Simulation summary

ThFe<sub>4</sub>Ni<sub>8</sub> in I4/mmm | r2SCAN | shear modulus G 89 GPa | tensile modulus 229 GPa
Y<sub>7</sub>Mg<sub>2</sub>H<sub>10</sub> in I4/mmm | r2SCAN | shear modulus G 37 GPa | tensile modulus 93 GPa
MnCu<sub>4</sub>Ga in P-3m1 | r2SCAN | shear modulus G 49 GPa | tensile modulus 130 GPa
Sb<sub>4</sub>As<sub>2</sub>Te<sub>3</sub> in P-3m1 | r2SCAN+D4 | shear modulus G 23 GPa | tensile modulus 58 GPa
ScHf<sub>5</sub>Nb<sub>2</sub>Mn<sub>11</sub> in Pm | r2SCAN | shear modulus G 77 GPa | tensile modulus 181 GPa
Sr<sub>2</sub>NiRhO<sub>6</sub> in I4/m | r2SCAN+U | shear modulus G 52 GPa | tensile modulus 139 GPa
Cr<sub>3</sub>Ru<sub>4</sub>Zn in Im-3m | r2SCAN | shear modulus G 81 GPa | tensile modulus 216 GPa
CrPt in P4/mmm | PBEsol | shear modulus G 118 GPa | tensile modulus 306 GPa
Fe<sub>2</sub>AlVO<sub>6</sub> in Pna2<sub>1</sub> | r2SCAN+U | shear modulus G 83 GPa | tensile modulus 218 GPa
Cs20P6SI14 in P-3 | r2SCAN | shear modulus G 4 GPa | tensile modulus 10 GPa
Re3Si in R-3c | PBEsol | shear modulus G 93 GPa | tensile modulus 251 GPa
Be<sub>4</sub>Al<sub>7</sub>BO<sub>16</sub> in P1 | r2SCAN | shear modulus G 154 GPa | tensile modulus 378 GPa
HgGa<sub>6</sub>GeAs<sub>8</sub> in F-43m | r2SCAN | shear modulus G 37 GPa | tensile modulus 93 GPa
MnOs<sub>2</sub>O<sub>6</sub> in Pbcn | r2SCAN+U | shear modulus G 84 GPa | tensile modulus 214 GPa
Ti<sub>2</sub>NiB<sub>2</sub> in Cmmm | r2SCAN | shear modulus G 150 GPa | tensile modulus 365 GPa
Cu2Zn2MnSnO6 in Pm | r2SCAN+U | shear modulus G 38 GPa | tensile modulus 105 GPa
MnF3 in P212121 | r2SCAN+U+rVV10 | shear modulus G 25 GPa | tensile modulus 60 GPa
MoTcP<sub>2</sub> in Pmn2<sub>1</sub> | r2SCAN | shear modulus G 111 GPa | tensile modulus 283 GPa
Ti5NiSb3 in P63/mcm | r2SCAN | shear modulus G 72 GPa | tensile modulus 181 GPa
ZrTi<sub>2</sub>C<sub>3</sub> in P-3m1 | r2SCAN | shear modulus G 179 GPa | tensile modulus 432 GPa
Mn<sub>4</sub>CuGa in P4/mmm | r2SCAN | shear modulus G 48 GPa | tensile modulus 122 GPa
CrB-type nickel monoboride | r2SCAN | shear modulus G 121 GPa | tensile modulus 317 GPa
NiTi<sub>3</sub>N<sub>4</sub> in P2<sub>1</sub>/m | r2SCAN | shear modulus G 78 GPa | tensile modulus 212 GPa
Fe12BP5 in P-62m | r2SCAN | shear modulus G 108 GPa | tensile modulus 278 GPa
Mn<sub>2</sub>FeB<sub>2</sub> in P4/mbm | r2SCAN | shear modulus G 164 GPa | tensile modulus 394 GPa
Ba<sub>2</sub>MnO<sub>4</sub> in I4/mmm | r2SCAN+U | shear modulus G 57 GPa | tensile modulus 145 GPa
Cu3In3Ga2P2S6 in Cm | r2SCAN+rVV10 | shear modulus G 33 GPa | tensile modulus 87 GPa
SrCaScRuO<sub>6</sub> in P2<sub>1</sub> | r2SCAN | shear modulus G 88 GPa | tensile modulus 224 GPa
cubic perovskite LaCuO<sub>3</sub> | r2SCAN+U | shear modulus G 111 GPa | tensile modulus 278 GPa
CsFeTi<sub>2</sub>O<sub>6</sub> in Immm | r2SCAN+U+rVV10 | shear modulus G 32 GPa | tensile modulus 84 GPa
CsFeSe<sub>2</sub> in C2/c | r2SCAN | shear modulus G 11 GPa | tensile modulus 29 GPa
RbCrV<sub>2</sub>O<sub>7</sub> in P2/c | r2SCAN+U | shear modulus G 44 GPa | tensile modulus 109 GPa